We ran transition-state theory on RPBE with PBEsol's prefactor on a single Ir adatom at an Ni-substituted B-type step of Ir(111), with every second edge atom replaced by Ni (remark: the same calculation in r2SCAN+rVV10 missed its lab check on barriers; the adatom is metastable, as it's lower once it enters or rearranges the surface; the added element's arrangement is assumed) and found that its ledge-diffusion hop rate per path along the step bottom at 25 °C is 0.0042 s⁻¹, its ledge-diffusion hop rate per path along the step bottom at 100 °C is 3.5 s⁻¹, its ledge-diffusion hop rate per path along the step bottom at 250 °C is 7700 s⁻¹ and its ledge-diffusion hop rate per path along the step bottom at 400 °C is 540000 s⁻¹.
When Cu/Cu(111), single adatom at an A-type step with alternating Cu and Si edge atoms is calculated with transition-state theory on r²SCAN+rVV10 (remark: this method missed its lab check on barriers; the added element's arrangement is assumed), the ledge-diffusion hop rate per path along the step bottom at 25 °C is 160000 s⁻¹, the ledge-diffusion hop rate per path along the step bottom at 100 °C is 4.8e+06 s⁻¹, the ledge-diffusion hop rate per path along the step bottom at 250 °C is 2.4e+08 s⁻¹ and the ledge-diffusion hop rate per path along the step bottom at 400 °C is 2.1e+09 s⁻¹.